Simulation summary

According to DFT (r2SCAN), a dilute B solute on Ge's site in PtGe2 (Pnnm) has a solution enthalpy at the solid solubility limit of 1.87 eV and a solute misfit volume of -3.9 Å³ per solute atom.